DFT results

Formula; Space group; Case; Theory; Remark; net magnetic moment μ [Bohr magnetons per atom]
CoPt7; Fm-3m, #225; ferromagnetic; PBEsol; doubtful; 0.5
Na2LiFeH6; Fm-3m; -; MN12-SX; -; 0.1
AgFe2Mg3; P4/mmm, #123; -; HSE03; -; 1.0
CaMn2O5; Pmmn, #59; uniaxial strain ε = +1% along [001]; r2SCAN; -; 0.0